Computed values

Within r2SCAN+U, V₂₅O₃₂ (vanadium oxide) in #1 is found to have a compression modulus of 178 GPa. YSc₂O₄ (yttrium scandium oxide) in #6 was studied in DFT-r2SCAN, where its compression modulus equals 166 GPa. Pd8InGe2 in Immm was studied in DFT-r2SCAN, where its compression modulus equals 162 GPa. Within r2SCAN+rVV10, Li₃BaP₂ (lithium barium phosphide) in #12 is found to have a compression modulus of 42 GPa. Within DFT-r2SCAN, Sr₂MnRuO₆ (strontium manganese ruthenium oxide) in #87 is found to have a compression modulus of 159 GPa. Within DFT-r2SCAN, TbFe₄Si₂ (terbium iron silicide) in #58 is found to have a compression modulus of 134 GPa. La₂Te (lanthanum telluride) in #166 was studied in DFT-PBEsol, where its compression modulus equals 37 GPa. Ca₂N₈Si₅ in #9 was studied in r2SCAN+rVV10, where its compression modulus equals 177 GPa.